{"formula": "Tl₂GeO₃(112̄0) slab", "sg": "P6₃/mmc", "xc": "DFT (r2SCAN)", "surface energy per unit area [J/m2]": 0.2}
{"formula": "In₂Zr₆As₃S₆(0001) slab", "sg": "P6₃/m", "xc": "DFT (r2SCAN)", "surface energy per unit area [J/m2]": 0.1}
{"formula": "Be₂NiAl₂GeO₈(1 0 1̄) slab", "sg": "P2₁/c", "xc": "r²SCAN+U", "surface energy per unit area [J/m2]": 1.8}
{"formula": "LiNiAl₂(1 0 3) slab", "sg": "P4/mmm", "case": "non-spin-polarized", "xc": "DFT (r2SCAN)", "surface energy per unit area [J/m2]": 1.3}
{"formula": "Eu₂Pd₆Si(202̄5) slab", "sg": "R3̄m", "xc": "DFT (r2SCAN)", "surface energy per unit area [J/m2]": 1.4}
{"formula": "Fe₁₀BeZn(0 0 1) slab", "sg": "P4/mmm", "xc": "DFT (r2SCAN)", "surface energy per unit area [J/m2]": 1.7}
{"formula": "Li₃CuGa₂Al₂Ge₈N₁₆(2 1 1̄) slab", "sg": "P1", "xc": "DFT (r2SCAN)", "surface energy per unit area [J/m2]": 2.0}
{"formula": "Ra₄Nb₆O₁₃(0 0 1) slab", "sg": "I4/mmm", "xc": "DFT (r2SCAN)", "surface energy per unit area [J/m2]": 0.3}
{"formula": "Ta₃NbSi₂(1 1 2) slab", "sg": "Cmmm", "xc": "DFT-PBEsol", "surface energy per unit area [J/m2]": 2.8}
{"formula": "Cs₂Ba₄CuZn₄Ge₄Si₂₅(0 0 1) slab", "sg": "I4̄", "xc": "DFT (r2SCAN)", "surface energy per unit area [J/m2]": 0.9}
{"formula": "Tl6Cd2Br3Cl7", "sg": "Pm", "case": "(10-2) surface", "xc": "r²SCAN+rVV10", "surface energy per unit area [J/m2]": 0.2}
{"formula": "Mg2SnIrSbO8", "sg": "C2", "case": "(100) surface", "xc": "DFT (r2SCAN)", "surface energy per unit area [J/m2]": 0.8}